Calculated properties

According to DFT (LDA), a NiAs-type palladium monoantimonide(10-10) slab (10.6 Å film) has a surface energy of 0.98 J/m².
According to MACE-MPA-0+D3(BJ) (machine-learned potential), BiSb3SeTe5 (Cm) has a shear modulus (Hill average) of 16.08 GPa, a Young's modulus (Hill average) of 41.52 GPa, a Poisson's ratio (Hill average) of 0.291, a longitudinal speed of sound in a polycrystal of 2.830 km/s, a transverse speed of sound in a polycrystal of 1.535 km/s and an elastic Debye temperature of 161.6 K.